First-principles data

compound  system  theory  remark  Hf 4f7/2 core-level binding energy (CLBE, from the surface's pre-adsorption vacuum level, aligned to one measured peak) [eV]
fluorine-terminated m-HfO2(001) with a bridging F density of 7.6 nm⁻²  surface Hf atom (bonded to 4 O and 2 F, and to F of the adsorbate; 1.1 Å below the adsorbate-free surface's top heavy atom) beside reacted hexafluoroacetylacetone (enol) (split into C5HF6O2 (on Hf) and H (on O)), 0.95 nm⁻² coverage  PBEsol ΔSCF on r2SCAN+rVV10 geometries  its lab check passed, but had no case like this; one of several forms of this termination; the surface is metastable, as it has a lower form; its calibration, in a metal, may not carry over; other products may be lower; less sure for a transition metal in a compound  22.32